Rb3Ce3NpS8 (space group R-3m) was studied in HSE, where its computed electronic band gap equals 2.4 eV.
CsRbHg₂F₈ (space group I4̄, tetragonal) was studied in HSE, where its computed electronic band gap equals 2.1 eV.
Within r²SCAN, RbKCO₃ (space group C2/c, monoclinic) is found to have a computed electronic band gap of 4.6 eV.
Within HSE, PbNiUO6 (space group P312) is found to have a computed electronic band gap of 2.4 eV.
Rb₂KIrF₆ (space group Fm3̄m, cubic) was studied in HSE, where its computed electronic band gap equals 4.7 eV.
Mg15Si (space group P-6m2) was studied in r²SCAN, where its computed electronic band gap equals 0.0 eV.
BaPd₃As (space group P4/nmm, tetragonal) was studied in r²SCAN, where its computed electronic band gap equals 0.0 eV.
Sc2FePtC (space group P4/mmm) was studied in HSE, where its computed electronic band gap equals 0.0 eV.